DFT results

BiSbTe₃, two-dimensional (2D) nanosheet by DFT-r2SCAN → ionization potential 5.26 eV
Ti₂O (dititanium oxide), (101̄1)-oriented film, t ≈ 11 Å, outermost Ti atoms replaced with Ag by DFT-r2SCAN → calculated energy band gap 0.00 eV
(100)-oriented YPtGa₃ surface [No. 119], t_film = 8.1 Å by DFT-r2SCAN → near-Fermi-level density of states (DOS, window half-width ≈ 0.2 eV) 0.422 states/eV per atom
(110)-oriented Ni₃In₂Bi₂ surface [No. 12], t_film = 7.9 Å by DFT-r2SCAN (remark: doubtful: it includes the strain energy of another functional's geometry) → γ_surf 0.89 J/m^2
TlAlF₄ (thallium tetrafluoroaluminate) [No. 123] by DFT-PBEsol → cell parameter a 3.650 Å, cell length c 6.326 Å, calculated density 6.055 g/cm^3, mean nearest-neighbour (NN) spacing 1.987 Å, average distance from Tl to its 8 nearest neighbors 2.928 Å [lab value: a = 3.61, c = 6.37 Å (KAlF4 type), density 6.09 g/cm³ (tetragonal)]
Cd3HgSb4S8Cl4 [Pm] by PET-OMat-S+D3(BJ) (machine-learned potential) → shear sound speed (polycrystalline) 1.470 km/s, θ_D from elastic constants 173.4 K
wurtzite magnesium telluride [No. 186], neutral Mg vacancy defect, in-plane strain: -0.75% biaxial, plane: (0001), cell size: 36 atoms, μ_Mg at the Mg-rich limit by DFT-PBE → ΔE_f 3.94 eV
(112̄0)-oriented Li₅NCl₂ surface [No. 166], t_film = 5.4 Å by r2SCAN+D3(BJ) → γ_surf 0.67 J/m^2
FePt2Ni5 [P4/mmm], Pd substituting for Ni (next to 8 Ni and 4 Pt), 20% Pd by WC → near-Fermi-level density of states (DOS, window half-width ≈ 0.4 eV) 1.217 states/eV per atom, electron spin polarization in an energy window around E_F -32.62 %, net spin magnetic moment per cell 6.208 μB, highest spin moment of any atom 2.925 μB
SnSiO₄ [No. 113], N substituting for O (4-fold site), 12.5% N substitution by HSE06@PBE → calculated largest energy gap near the Fermi level 1.858 eV, calculated E_gap (HOMO-LUMO) 1.739 eV, net spin magnetic moment per cell 1 μB, highest spin moment of any atom 0.258 μB
(001)-oriented B20 manganese monosilicide surface [No. 198], t_film = 4.5 Å by DFT-PBE → net spin moment 1.08 μB/atom
CrOCl (chromium(III) oxychloride) [No. 59], two-dimensional (2D) nanosheet, 1 monolayer by DFT-HSE06 → EA 4.23 eV
In (indium) [No. 139], (001) facet, t_film = 6.7 Å by DFT-r2SCAN (remark: doubtful) → near-Fermi-level density of states (DOS, window half-width ≈ 0.2 eV) 0.409 states/eV per atom
GdPt₂Sn [No. 194] by DFT-PBEsol → near-Fermi-level density of states (DOS, window half-width ≈ 0.4 eV) 0.467 states/eV per atom, electron spin polarization in an energy window around E_F -9.37 %, highest spin moment of any atom 6.813 μB
InGa2As3 [P21], Si substituting for Ga (site 1 of 2), 1 in 8 by DFT-PBEsol → cell parameter a 4.160 Å, lattice parameter b 6.679 Å, cell length c 10.82 Å, ⟨d⟩ from the doped site to its 4 NNs 2.417 Å, ΔV_atom/V_atom -0.249 %
Nb₄P₄Se₃S [No. 5] by DFT-r2SCAN (remark: doubtful: it includes the strain energy of another functional's geometry) → enthalpy of mixing ΔH_mix from the Immm end members NbPSe and NbPS 6.034 meV/atom
In2CS [P3m1], (11-20) surface, 3.8 Å film by HSE03 → calculated direct gap E_g,dir 2.118 eV
KAuS [No. 63], Bi substituting for S, 1/8 substitution by DFT-r2SCAN → cell parameter a 6.390 Å, lattice parameter b 7.937 Å, cell length c 6.790 Å, ⟨d⟩ from the doped site to its 2 NNs 2.655 Å, ΔV_atom/V_atom 4.064 %
MgSiN₂ (magnesium silicon nitride) [No. 156], (112̄0) facet, t_film = 6.2 Å by DFT-PBE → EA 3.13 eV
Ge₂BiSb₃Te₈ [No. 6], two-dimensional (2D) nanosheet, 1 monolayer by rev-vdW-DF2 (remark: doubtful) → EA 4.98 eV
Al₃InP₄ [No. 215] by DFT-r2SCAN → E_f -0.64 eV per atom
γ-TiAl [P4/mmm], (110) surface, 5.9 Å film by DFT-PBEsol → work function φ 4.12 eV
SnGeBi2Sb2Te8 [P2] by DFT-PBE → average distance from Ge to its 4 nearest neighbors 2.965 Å, average distance from Sn to its 4 nearest neighbors 3.075 Å
Sn3STe2 [P-3m1], (10-10) surface, 11.2 Å film by DFT (LDA) (remark: doubtful: it includes the strain energy of another functional's geometry) → γ_surf 0.47 J/m^2